Compound & Space group & System & Method & Remark & Result \\
\hline
Sn4AgRu & Fmmm & substitutional Bi on the Sn site, 1 of 16 replaced & r2SCAN+SOC & - & density of states within about 0.4 eV of the Fermi level 0.337 states/eV per atom \\
PtTe2 & P-3m1 & Be substituting for Pt, 1 in 9 & HSE06 hybrid DFT & - & density of states within about 0.4 eV of the Fermi level 0.249 states/eV per atom \\
Sc5Si3 & P63/mcm & - & DFT-LDA & - & density of states within about 0.4 eV of the Fermi level 0.728 states/eV per atom \\
CuNbMg14 & P-6m2 & - & DFT (PBEsol) & - & density of states within about 0.4 eV of the Fermi level 0.463 states/eV per atom \\
SnCrO2 & P63/mmc & substitutional Al on the Cr site, 1 of 8 replaced & r2SCAN+rVV10 & - & density of states within about 0.4 eV of the Fermi level 0.123 states/eV per atom; spin polarisation near the Fermi level 7.28 %; net spin moment of the cell 20.68 μB; largest spin moment on one atom 2.615 μB \\
CdIr7 & Immm & - & BEEF-vdW & - & density of states within about 0.4 eV of the Fermi level 0.952 states/eV per atom \\
Ti2Si & I4/mcm & - & r2SCAN meta-GGA & - & density of states within about 0.4 eV of the Fermi level 0.538 states/eV per atom \\
fluorite-type Al2Au & - & - & rev-vdW-DF2 & doubtful & density of states within about 0.4 eV of the Fermi level 0.339 states/eV per atom \\
Mo14VHf & Cmmm & - & DFT (PBEsol) & - & density of states within about 0.4 eV of the Fermi level 0.569 states/eV per atom \\
PbPd3 & R-3m & - & SCAN+rVV10 & - & density of states within about 0.4 eV of the Fermi level 0.443 states/eV per atom \\
YPo & Fm-3m & - & r2SCAN meta-GGA & - & density of states within about 0.4 eV of the Fermi level 0.624 states/eV per atom \\
Al2PtRhLa & P4/nmm & - & DFT (PBEsol) & - & density of states within about 0.4 eV of the Fermi level 0.581 states/eV per atom \\
AlCo8Nb3 & P3m1 & - & EV93 & - & density of states within about 0.4 eV of the Fermi level 1.292 states/eV per atom; spin polarisation near the Fermi level -14.49 %; largest spin moment on one atom 0.984 μB \\
Sr2Pd4As3 & I-4m2 & Au substituting for Pd (3-fold site), 1 in 20 & r2SCAN+SOC & - & density of states within about 0.4 eV of the Fermi level 0.375 states/eV per atom \\
Nb4TeSe3S4 & Pm & - & SCAN+rVV10 & - & density of states within about 0.4 eV of the Fermi level 0.688 states/eV per atom \\
Zr3N2 & R3m & neutral N vacancy defect (site 2 of 2), calculated in a cell of 35 atoms & HSE12s & - & density of states within about 0.4 eV of the Fermi level 0.473 states/eV per atom \\
GaPtZr & P63/mmc & neutral Zr antisite on the Pt site, calculated in a cell of 36 atoms & r2SCAN+SOC & - & density of states within about 0.4 eV of the Fermi level 0.556 states/eV per atom \\
AsS & C2/m & neutral S-on-As antisite, 36-atom cell & DFT-LDA & - & density of states within about 0.4 eV of the Fermi level 0.143 states/eV per atom \\
Sc4AsSb2Bi & P2/m & neutral As antisite on the Bi site, calculated in a cell of 32 atoms & HSE12 & - & density of states within about 0.4 eV of the Fermi level 0.101 states/eV per atom \\
VNb4C2N3 & P3m1 & neutral N vacancy defect (site 3 of 3), calculated in a cell of 40 atoms & HSE06 hybrid DFT & - & density of states within about 0.4 eV of the Fermi level 0.359 states/eV per atom \\
RuScK2O6 & Fm-3m & neutral Sc antisite on the Ru site, calculated in a cell of 40 atoms & DFT-LDA & - & density of states within about 0.4 eV of the Fermi level 0.505 states/eV per atom \\
PtSSe & P-3m1 & substitutional Ga on the Pt site, 1 of 8 replaced & rev-vdW-DF2 & - & density of states within about 0.4 eV of the Fermi level 0.220 states/eV per atom \\
SnCd4S4Se & R3m & neutral Cd vacancy defect (site 1 of 4), calculated in a cell of 30 atoms & HSE06 hybrid DFT & - & density of states within about 0.4 eV of the Fermi level 0.133 states/eV per atom \\
Au2Ag2Mg6Ba & Amm2 & - & LDA (VWN) & - & density of states within about 0.4 eV of the Fermi level 0.512 states/eV per atom \\